Q: What does transition-state theory on HSE06-D3(BJ)//r2SCAN+rVV10 give for the reaction GeH4(g) → GeH3* + H* (dissociative adsorption; GeH3 goes to the Ge atom and H to the Si atom) at the two atoms of one dimer (bare Si and bare Ge) on clean Si(001)-2×1 (2.36 nm² cell) (remark: r2SCAN+rVV10 missed its lab check on barriers)?
A: The base-10 logarithm of the per-site rate (s⁻¹, per free site) of barrier crossing from the gas at 1 Torr and 400 °C is 3.4, the base-10 logarithm of the per-site rate (s⁻¹, per free site) of barrier crossing from the gas at 1 Torr and 600 °C is 3.3, the base-10 logarithm of the per-site rate (s⁻¹, per free site) of barrier crossing from the gas at 1 Torr and 800 °C is 3.4, the base-10 logarithm of the per-site rate (s⁻¹, per free site) of barrier crossing from the gas at 1 Torr and 1000 °C is 3.4, the lg(k/s⁻¹), adsorbed state → TS, at 400 °C is 8.7 and the lg(k/s⁻¹), adsorbed state → TS, at 600 °C is 9.6.

Task: estimate the transition-state theory on HSE06-D3(BJ)//r2SCAN+rVV10 result for the ligand transfer F* + GeCl4 → Cl* + GeFCl3, which hands Cl to a top Zn atom (originally bonded to 4 F and 1 O) on fluorinated wurtzite ZnO(10-10) with 11.9 F/nm² (surface area of 1.34 nm² per cell) (remark: r2SCAN+rVV10 missed its lab check on barriers; the surface is metastable, as it has a lower form).
Answer: log10 of the rate per empty site in s⁻¹ for gas-phase reactant at 1 Torr crossing the barrier at 150 °C 0.2, log10 of the rate per empty site in s⁻¹ for gas-phase reactant at 1 Torr crossing the barrier at 250 °C 0.4, log10 of the rate per empty site in s⁻¹ for gas-phase reactant at 1 Torr crossing the barrier at 350 °C 0.5, log10 of the rate coefficient in s⁻¹ for crossing the activation barrier from the adsorbed state, 150 °C 5.1, log10 of the rate coefficient in s⁻¹ for crossing the activation barrier from the adsorbed state, 250 °C 6.4 and log10 of the rate coefficient in s⁻¹ for crossing the activation barrier from the adsorbed state, 350 °C 7.3

Q: What does transition-state theory on HSE06-D3(BJ)//r2SCAN+rVV10 with a ωB97M-V cluster correction give for the reaction SiH2Cl2(g) → SiH2Cl* + Cl* (dissociative adsorption; SiH2Cl goes to the As atom and Cl to the Si atom) at the two atoms of one dimer (bare Si and bare As) on otherwise H-covered Si(001)-2×1 (2.36 nm² cell) (remark: r2SCAN+rVV10 missed its lab check on barriers; a barrierless path may exist; a lower path may exist)?
A: The base-10 logarithm of the per-site rate (s⁻¹, per free site) of barrier crossing from the gas at 1 Torr and 400 °C is -1.7, the base-10 logarithm of the per-site rate (s⁻¹, per free site) of barrier crossing from the gas at 1 Torr and 600 °C is -0.9, the base-10 logarithm of the per-site rate (s⁻¹, per free site) of barrier crossing from the gas at 1 Torr and 800 °C is -0.4, the base-10 logarithm of the per-site rate (s⁻¹, per free site) of barrier crossing from the gas at 1 Torr and 1000 °C is -0.1, the lg(k/s⁻¹), adsorbed state → TS, at 400 °C is 6.4 and the lg(k/s⁻¹), adsorbed state → TS, at 600 °C is 7.7.

Q: What does transition-state theory on RPBE//r2SCAN+rVV10 give for the etch step (*O)SiF3 + HF(g) → *OH + SiF4(g) (HF breaking the last Si-O back bond; once the site has reacted with 2 HF) on a-SiO<sub>2</sub> with 4.1 OH/nm² (four-coordinate silicon site, initial bond distances 1.56, 1.57 and 1.57 Å to fluorine and 1.60 Å to oxygen, 1.45 nm² cell) (remark: r2SCAN+rVV10 missed its lab check on barriers; a lower path may exist; one patch of a glass that a learned potential made; one site of one small amorphous model; the surface is metastable, as it has a lower form)?
A: The log10 of the rate per empty site in s⁻¹ for gas-phase reactant at 1 Torr crossing the barrier at 25 °C is -16.1, the log10 of the rate per empty site in s⁻¹ for gas-phase reactant at 1 Torr crossing the barrier at 250 °C is -8.3, the log10 of the rate per empty site in s⁻¹ for gas-phase reactant at 1 Torr crossing the barrier at 600 °C is -4.0, the log10 of the rate coefficient in s⁻¹ for crossing the activation barrier from the adsorbed state, 25 °C is -9.6 and the log10 of the rate coefficient in s⁻¹ for crossing the activation barrier from the adsorbed state, 250 °C is -0.2.

Q: What does transition-state theory on r2SCAN+rVV10 give for the etch step H2O2(g) → H2O (near the surface, with no covalent bond to it) + O (on its neighbour Si), with the surface's Si-Si parted (the first reaction of H2O2 near the C-Si dimer bond of (*Si)2(*SiH)CH; C in place of the reacting Si atom) on (2×1) Si(100) with H on every dimer atom, one each (surface area of 1.18 nm² per cell) (remark: this method missed its lab check on barriers; another bond may react more easily)?
A: The log10 of the rate per empty site in s⁻¹ for gas-phase reactant at 1 Torr crossing the barrier at 25 °C is -0.8, the log10 of the rate per empty site in s⁻¹ for gas-phase reactant at 1 Torr crossing the barrier at 250 °C is 0.5, the log10 of the rate per empty site in s⁻¹ for gas-phase reactant at 1 Torr crossing the barrier at 600 °C is 1.5, the log10 of the rate coefficient in s⁻¹ for crossing the activation barrier from the adsorbed state, 25 °C is 3.3, the log10 of the rate coefficient in s⁻¹ for crossing the activation barrier from the adsorbed state, 250 °C is 7.0 and the log10 of the rate coefficient in s⁻¹ for crossing the activation barrier from the adsorbed state, 600 °C is 9.0.

Task: estimate the transition-state theory on HSE06-D3(BJ)//r2SCAN+rVV10 with a ωB97M-V cluster correction result for the etch step (*N)2SiF2 + HCOOH(g) → (*N)SiF2(OCHO) + *NH (HCOOH breaking the Si-N back bond; once the site has reacted with 1 HF; the site also has a dative bond to *NH2) on β-Si3N4(0001) with 6.0 NH2 and 6.0 NH per nm² (1.50 nm² cell) (remark: r2SCAN+rVV10 missed its lab check on barriers).
Answer: log10 reaction rate (s⁻¹ per free site, from gas, 1 Torr, 250 °C) -25.4, log10 reaction rate (s⁻¹ per free site, from gas, 1 Torr, 600 °C) -15.4, log₁₀[k(25 °C)/s⁻¹] for reaction from the adsorbed complex -44.4, log₁₀[k(250 °C)/s⁻¹] for reaction from the adsorbed complex -20.6 and log₁₀[k(600 °C)/s⁻¹] for reaction from the adsorbed complex -7.9

Task: estimate the transition-state theory on rev-vdW-DF2//r2SCAN+rVV10 result for the reaction In(CH3)3(g) + H* → In(CH3)2* + CH4(g) (exchange with a surface group; the molecule's C atom bonds to the surface group's H atom, and the rest of the molecule stays on the surface) at a surface P atom on H-covered InP(001), 2×2 reconstructed (one H per dimer, 1.39 nm² cell) (remark: not checked against measurements).
Answer: base-10 logarithm of the per-site rate (s⁻¹, per free site) of barrier crossing from the gas at 1 Torr and 400 °C -0.7, base-10 logarithm of the per-site rate (s⁻¹, per free site) of barrier crossing from the gas at 1 Torr and 550 °C -0.5, base-10 logarithm of the per-site rate (s⁻¹, per free site) of barrier crossing from the gas at 1 Torr and 700 °C -0.4, lg(k/s⁻¹), adsorbed state → TS, at 400 °C 5.6, lg(k/s⁻¹), adsorbed state → TS, at 550 °C 6.8 and lg(k/s⁻¹), adsorbed state → TS, at 700 °C 7.6

Q: What does transition-state theory on RPBE//r2SCAN+rVV10 give for the reaction SiHCl3(g) → SiHCl2* + Cl* (dissociative adsorption; SiHCl2 goes to the C atom and Cl to the Si atom) at an atom of a step's edge and a top atom bonded to it (bare Si and bare C) on H-covered 4H-SiC(000-1) with bilayer steps, apart from the reacting sites (A = 2.62 nm² per surface cell) (remark: r2SCAN+rVV10 missed its lab check on barriers)?
A: The base-10 logarithm of the per-site rate (s⁻¹, per free site) of barrier crossing from the gas at 1 Torr and 1100 °C is -0.3, the base-10 logarithm of the per-site rate (s⁻¹, per free site) of barrier crossing from the gas at 1 Torr and 1350 °C is 0.1 and the base-10 logarithm of the per-site rate (s⁻¹, per free site) of barrier crossing from the gas at 1 Torr and 1600 °C is 0.3.

Task: estimate the transition-state theory on rev-vdW-DF2//r2SCAN+rVV10 result for the reaction PH3(g) → PH2* + H* (dissociative adsorption) at the two atoms of one dimer (bare Si and bare Si) on clean Si(001)-(2×1) with a single subsurface Sn dopant atom just under the site (A = 2.36 nm² per surface cell) (remark: r2SCAN+rVV10 missed its lab check on barriers).
Answer: base-10 logarithm of the per-site rate (s⁻¹, per free site) of barrier crossing from the gas at 1 Torr and 400 °C 4.9, base-10 logarithm of the per-site rate (s⁻¹, per free site) of barrier crossing from the gas at 1 Torr and 600 °C 4.3, base-10 logarithm of the per-site rate (s⁻¹, per free site) of barrier crossing from the gas at 1 Torr and 800 °C 4.0 and base-10 logarithm of the per-site rate (s⁻¹, per free site) of barrier crossing from the gas at 1 Torr and 1000 °C 3.8

Q: What does transition-state theory on r2SCAN+rVV10 give for the etch step CCl4(g) → CCl3 (near the surface, with no covalent bond to it) + Cl (on 1 Hf), where the CCl3 is held as a cation (CCl4 breaking its C-Cl bond) on bare amorphous HfO2 (1.19 nm² cell) (remark: not checked against measurements; one patch of a glass that a learned potential made)?
A: The log10 of the rate per empty site in s⁻¹ for gas-phase reactant at 1 Torr crossing the barrier at 600 °C is 3.9, the log10 of the rate coefficient in s⁻¹ for crossing the activation barrier from the adsorbed state, 25 °C is 4.5, the log10 of the rate coefficient in s⁻¹ for crossing the activation barrier from the adsorbed state, 250 °C is 8.1 and the log10 of the rate coefficient in s⁻¹ for crossing the activation barrier from the adsorbed state, 600 °C is 10.0.

Task: estimate the transition-state theory on RPBE//r2SCAN+rVV10 result for the etch step CH3F(g) → CH3 (on 1 Pt) + F (on 1 Pt) (CH3F breaking its C-F bond) on clean Pt(111) (surface area of 1.07 nm² per cell) (remark: not checked against measurements; its electronic state is in doubt).
Answer: log10 of the rate per empty site in s⁻¹ for gas-phase reactant at 1 Torr crossing the barrier at 25 °C -33.8, log10 of the rate per empty site in s⁻¹ for gas-phase reactant at 1 Torr crossing the barrier at 250 °C -17.8 and log10 of the rate per empty site in s⁻¹ for gas-phase reactant at 1 Torr crossing the barrier at 600 °C -9.0

Q: What does transition-state theory on HSE06-D3(BJ)//r2SCAN+rVV10 give for the reaction SiH3CH3(g) → SiH2CH3* + H* (dissociative adsorption) at the two atoms of one dimer (bare Ge and bare Ge) on clean Ge(001)-(2×1) surface (A = 2.56 nm² per surface cell) (remark: r2SCAN+rVV10 missed its lab check on barriers)?
A: The base-10 logarithm of the per-site rate (s⁻¹, per free site) of barrier crossing from the gas at 1 Torr and 300 °C is 0.9, the base-10 logarithm of the per-site rate (s⁻¹, per free site) of barrier crossing from the gas at 1 Torr and 400 °C is 1.1, the base-10 logarithm of the per-site rate (s⁻¹, per free site) of barrier crossing from the gas at 1 Torr and 500 °C is 1.2, the lg(k/s⁻¹), adsorbed state → TS, at 300 °C is 6.2, the lg(k/s⁻¹), adsorbed state → TS, at 400 °C is 7.1 and the lg(k/s⁻¹), adsorbed state → TS, at 500 °C is 7.8.

Task: estimate the transition-state theory on rev-vdW-DF2//r2SCAN+rVV10 result for the reaction O-Mg(C5H5)* + H2O → O-Mg(OH)* + CpH (co-reactant's ligand exchange; following O-H* + MgCp2 → O-Mg(C5H5)* + CpH; the grafted Mg is bonded to one O and two OH of the surface) on hydroxylated MgO(111) at a bridging OH density of 13.1 nm⁻² (A = 0.91 nm² per surface cell) (remark: r2SCAN+rVV10 missed its lab check on barriers; a lower path may exist; the products lie above the transition state).
Answer: base-10 logarithm of the per-site rate (s⁻¹, per free site) of barrier crossing from the gas at 1 Torr and 100 °C 0.3, base-10 logarithm of the per-site rate (s⁻¹, per free site) of barrier crossing from the gas at 1 Torr and 200 °C 0.8, base-10 logarithm of the per-site rate (s⁻¹, per free site) of barrier crossing from the gas at 1 Torr and 300 °C 1.1, base-10 logarithm of the per-site rate (s⁻¹, per free site) of barrier crossing from the gas at 1 Torr and 400 °C 1.3, lg(k/s⁻¹), adsorbed state → TS, at 100 °C 2.6 and lg(k/s⁻¹), adsorbed state → TS, at 200 °C 4.9

Task: estimate the transition-state theory on RPBE//r2SCAN+rVV10 result for the etch step CHF3(g) → CHF2 (on 1 Si) + F (on 1 Si) (CHF3 breaking its C-F bond) on clean NiSi(010) (Pnma setting, b the shortest axis) (surface area of 1.13 nm² per cell) (remark: not checked against measurements; a structure isn't fully relaxed; the surface is metastable, as it has a lower form).
Answer: log10 of the rate per empty site in s⁻¹ for gas-phase reactant at 1 Torr crossing the barrier at 25 °C -17.1, log10 of the rate per empty site in s⁻¹ for gas-phase reactant at 1 Torr crossing the barrier at 250 °C -8.7 and log10 of the rate per empty site in s⁻¹ for gas-phase reactant at 1 Torr crossing the barrier at 600 °C -4.0

Q: What does transition-state theory on rev-vdW-DF2//r2SCAN+rVV10 give for the reaction NH3(g) + C2H5* → NH2* + C2H6(g) (exchange with a surface group; the molecule's H atom bonds to the surface group's C atom, and the rest of the molecule stays on the surface) at a surface Ga atom on H-precovered GaN(0001), reaction site excepted (three out of four top-layer atoms carry H, as does an Ga next to the site, 1.05 nm² simulation cell) (remark: not checked against measurements)?
A: The base-10 logarithm of the per-site rate (s⁻¹, per free site) of barrier crossing from the gas at 1 Torr and 700 °C is 1.7, the base-10 logarithm of the per-site rate (s⁻¹, per free site) of barrier crossing from the gas at 1 Torr and 900 °C is 1.9, the base-10 logarithm of the per-site rate (s⁻¹, per free site) of barrier crossing from the gas at 1 Torr and 1100 °C is 2.0, the lg(k/s⁻¹), adsorbed state → TS, at 700 °C is 3.9, the lg(k/s⁻¹), adsorbed state → TS, at 900 °C is 5.4 and the lg(k/s⁻¹), adsorbed state → TS, at 1100 °C is 6.4.

Q: What does transition-state theory on ωB97M-V//r2SCAN+rVV10 give for the reaction O-InMe2* + H2O → O-InMe(OH)* + CH4 (co-reactant's ligand exchange; following O-H* + InMe3 → O-InMe2* + CH4; the grafted In is bonded to one O and one OH of the surface) on hydroxylated rutile SnO<sub>2</sub>(110) with terminal OH at 4.7 nm⁻² and bridging OH at 4.7 nm⁻² (A = 1.29 nm² per surface cell) (remark: r2SCAN+rVV10 missed its lab check on barriers; a lower path may exist; sensitive to the slab's thickness)?
A: The base-10 logarithm of the per-site rate (s⁻¹, per free site) of barrier crossing from the gas at 1 Torr and 100 °C is -3.9, the base-10 logarithm of the per-site rate (s⁻¹, per free site) of barrier crossing from the gas at 1 Torr and 200 °C is -2.6, the base-10 logarithm of the per-site rate (s⁻¹, per free site) of barrier crossing from the gas at 1 Torr and 300 °C is -1.6, the base-10 logarithm of the per-site rate (s⁻¹, per free site) of barrier crossing from the gas at 1 Torr and 400 °C is -1.0, the lg(k/s⁻¹), adsorbed state → TS, at 100 °C is -1.5 and the lg(k/s⁻¹), adsorbed state → TS, at 200 °C is 1.6.

Task: estimate the transition-state theory on RPBE//r2SCAN+rVV10 result for the reaction AsH3(g) → AsH2* + H* (dissociative adsorption; AsH2 goes to the Ga atom and H to the As atom) at two bonded surface atoms (bare Ga and bare As) on Al<sub>0.5</sub>Ga<sub>0.5</sub>As(110) surface without adsorbates (A = 1.36 nm² per surface cell) (remark: r2SCAN+rVV10 missed its lab check on barriers; one random arrangement of the alloy).
Answer: base-10 logarithm of the per-site rate (s⁻¹, per free site) of barrier crossing from the gas at 1 Torr and 400 °C -6.1, base-10 logarithm of the per-site rate (s⁻¹, per free site) of barrier crossing from the gas at 1 Torr and 550 °C -4.5 and base-10 logarithm of the per-site rate (s⁻¹, per free site) of barrier crossing from the gas at 1 Torr and 700 °C -3.3

Q: What does transition-state theory on RPBE//r2SCAN+rVV10 give for the reaction O-Mg(C5H5)* + H2O → O-Mg(OH)* + CpH (co-reactant's ligand exchange; following O-H* + MgCp2 → O-Mg(C5H5)* + CpH; the grafted Mg is bonded to one O and one OH of the surface) on a-InGaZnO<sub>4</sub> with 6.9 OH/nm² (A = 1.16 nm² per surface cell) (remark: r2SCAN+rVV10 missed its lab check on barriers; one patch of a glass that a learned potential made; the products lie above the transition state)?
A: The base-10 logarithm of the per-site rate (s⁻¹, per free site) of barrier crossing from the gas at 1 Torr and 200 °C is 1.3, the base-10 logarithm of the per-site rate (s⁻¹, per free site) of barrier crossing from the gas at 1 Torr and 300 °C is 1.4 and the base-10 logarithm of the per-site rate (s⁻¹, per free site) of barrier crossing from the gas at 1 Torr and 400 °C is 1.5.